CCSD(T)//ωB97X-D3(BJ) predicts that the gas-phase dissociative ionization e⁻ + CrO2HEt → CrO2Et⁺ + H + 2 e⁻ (remark: not checked against measurements; some of this molecule's thresholds have a large triples correction) has a thermochemical threshold energy at 0 K of 11.22 eV.
HSE06 on r²SCAN+rVV10 geometries gives layered hexagonal phase of GaN with a lutetium cation fraction of 33.3%, constrained to stay flat (unstressed, disorder represented by a single Ga₃₂Lu₁₆N₄₈ quasirandom cell) (remark: not checked against measurements) an energy relative to the wurtzite phase of 246.5 meV per formula unit.
HSE06 (relaxed in HSE06) gives interstitial F in amorphous In-Ga-Zn oxide (In:Ga:Zn = 3:1:1) (at a site where it rests at charge -1 as a fluoride ion, with F bonded to In at 2.23 Å, In at 2.35 Å, In at 2.53 Å, Fermi level at the conduction band minimum, against ½F2) (remark: a learned potential made the glass; not checked against measurements; one site in one model) a formation energy (charge -1) of -2.99 eV.
r²SCAN+rVV10//rev-vdW-DF2 gives the reaction Mo(PhMe)2(g) + 3 H2(g) → Mo(s) + PhMe(g) + 7/2 C2H4(g) (remark: this method missed its lab check, putting depositions too far uphill) an electronic reaction energy of -0.07 eV, a reaction free energy with each gas at 1 bar (200 °C) of -0.84 eV, a reaction free energy with each gas at 1 bar (300 °C) of -1.08 eV and a reaction free energy with each gas at 1 bar (400 °C) of -1.31 eV.
r²SCAN+rVV10 gives wurtzite AlN ((0001) film at +2% biaxial strain, uniform polarization reversal through the layered hexagonal structure) a spontaneous polarization (half the charge switched along c) of 125.6 μC/cm², a mean travel of the anions relative to the cations of 1.108 Å and an effective charge of an anion over its travel of -3.02 e.
DFT-r2SCAN predicts that F on O's site in amorphous In-Zn oxide (In:Zn = 1:5) (Fermi level at the conduction band minimum, against ½F2 and ½O2) (remark: a learned potential made the glass; not checked against measurements; some of its traps are shallow in r2SCAN, and may ionise in a larger cell) has a standard deviation over sites of the formation energy (charge -1) of 0.47 eV.
DFT-r2SCAN predicts that an extra Li atom in OSG (SiCOH) in which one quarter of the bridges are CH₂ (electron chemical potential at midgap) (remark: not checked against measurements; the glass is a bond-switching model) has a most stable charge state of 1 e.
r²SCAN-D4//ωB97X-D3(BJ) predicts that the gas-phase dissociation InCl2(OSiMe3) → InCl(OSiMe3) + Cl (remark: not checked against measurements) has a bond dissociation energy at 0 K of 3.69 eV.
r²SCAN on r²SCAN+rVV10 geometries gives a C atom (bonded to O and 2 C, and to Ru of the surface) of intact adsorbed hexafluoroacetylacetone (enol) on (2×2)-O_hcp/Ru(0001) at θ_O = 0.25 (coverage 0.99 × 10¹⁴ cm⁻²) a Bader charge of C (ground state) of 0.48 e, a Bader charge of C (with the core hole, counting its charge) of -0.46 e and an adsorbate's gain of Bader electrons with the core hole (which overstates the charge transfer) of 0.80.
LAK on r²SCAN geometries predicts that 3C-SiC (F-43m) with Ga on 0.926% of the C sites (4.5×10²⁰ cm⁻³) (periodic array of neutral dopants, at the undoped r2SCAN lattice, no spin-orbit coupling) (remark: not checked against measurements) has a calculated mean energy of the majority-spin Ga p level in the gap (above the valence band edge) of 0.85 eV, a calculated bottom of the majority-spin Ga p level in the gap (above the valence band edge) of 0.81 eV, a calculated top of the majority-spin Ga p level in the gap (above the valence band edge) of 0.90 eV, a filling of the majority-spin Ga p level in the gap of 100 % and a share on Ga of the majority-spin Ga p level in the gap of 29 %.
HSE06-D3(BJ)//r²SCAN+rVV10 gives the reaction Al* + 3 F* + Hhfac(g) → Al vacancy + AlF2(hfac)(g) + HF(g) at a top Al atom (originally bonded to 2 O and 2 F) on amorphous Al₂O₃ surface with an F coverage of 7.2 nm⁻² (surface area of 1.11 nm² per cell) (remark: r2SCAN+rVV10 missed its lab check on which materials etch; one patch of a glass that a learned potential made; the surface is metastable, as it has a lower form) an overall reaction energy per atom removed of 2.28 eV.
transition-state theory on RPBE//r²SCAN+rVV10 predicts that the reaction SiH2CH3* + H* → SiH2* + CH4(g) (elimination from an adsorbed fragment; the group's CH3 leaves with the other site's H) at the two atoms of one dimer (Ge-SiH2CH3 and Ge-H) on otherwise H-covered Si(001)-2×1 (2.36 nm² cell) (remark: not checked against measurements) has a log10 of the rate constant of crossing the barrier in s⁻¹ (400 °C) of -5.3, a log10 of the rate constant of crossing the barrier in s⁻¹ (600 °C) of -1.2, a log10 of the rate constant of crossing the barrier in s⁻¹ (800 °C) of 1.5 and a log10 of the rate constant of crossing the barrier in s⁻¹ (1000 °C) of 3.3.
r²SCAN+rVV10 gives a gain peak (mostly the antisymmetric C-H stretch of CH3 bonded to Si) in the infrared difference spectrum (after less before, reacting groups only, field normal to the surface, 20 cm-1 line width) of the step O-H* + SiMe3(OEt) → O-SiMe3* + EtOH on amorphous SiO2 with 4.1 OH per nm² (1.5 nm² cell) (remark: not checked against measurements; one small patch, and a learned potential made the glass; the product may have lower forms) an infrared intensity gained (per cell, as that of one line of the same height) of 9.1 km/mol.
transition-state theory on r²SCAN+rVV10 (no better than guessing on published processes) predicts that the initial uptake of tetrakis(dimethylamido)hafnium after the inhibitor 1,3-dimethylimidazol-2-ylidene (100 Pa; a full layer wherever it stays) on clean copper (111) versus OH-terminated amorphous SiO₂ (4.1 OH/nm²) (precursor partial pressure 10 Pa) (remark: this method missed its lab check on sticking probabilities; first steps on ideal surfaces, not a film's selectivity; one patch of a glass that a learned potential made; the slab has a lower form; this approach missed its lab check on selectivity; uptake on Cu(111) is rough; uptake on SiO2 is rough) has a log10 of the uptake rate on Cu(111) over that on SiO2 (150 °C) of -22.4 and a log10 of the uptake rate on Cu(111) over that on SiO2 (250 °C) of -18.3.
CCSD(T)//ωB97X-D3(BJ) gives gaseous As(OMe) (name: methoxoarsenic) (remark: not checked against measurements) a vertical ionization energy of 8.22 eV, an adiabatic ionization energy of 7.99 eV, a vertical electron affinity of 0.74 eV, an adiabatic electron affinity of 0.87 eV and an anion vertical detachment energy of 0.92 eV.
PBEsol with a finer k-mesh on r²SCAN+rVV10 geometries gives a shorted capacitor of wurtzite Al0.67Sc0.33N (0001) between Rh-ended RhAl(001) electrodes (8 cation planes thick, ordered alloy with zigzag chains of the rarer cation, CsCl-type RhAl strained to fit the film, abrupt single-domain model) (remark: the same calculation in HSE06 missed its lab check; the electrode is strained by up to 5.3%) an electron barrier (interface that the polarization points away from) of 1.54 eV, an electron barrier (interface that the polarization points toward) of 0.70 eV, a hole barrier (interface that the polarization points away from) of 1.02 eV and a hole barrier (interface that the polarization points toward) of 1.86 eV.